Calculations on monoclinic Sb2STe2 [Cm, monoclinic] (P = 4.5 GPa) with r²SCAN+D3(BJ) yield a longest distance from Sb to its first shell of neighbours of 3.114 Å and a change in volume of -12.74 %.
Calculations on orthorhombic Ni2GaSb [Pmn2_1, orthorhombic] ((001)-plane biaxial strain: +1.2%) with PBEsol yield a longest distance from Sb to its first shell of neighbours of 2.617 Å and a strain normal to the (001) plane of -1.889 %.
With PBEsol, we obtain for orthorhombic Au2PbPSb [Amm2, orthorhombic] a longest distance from Sb to its first shell of neighbours of 2.569 Å.
Calculations on SbGaSe2Te [Cm] (+2% biaxial strain in the (100) plane) with PBE+D3(BJ) yield a longest distance from Sb to its first shell of neighbours of 3.094 Å and a strain normal to the (100) plane of -2.633 %.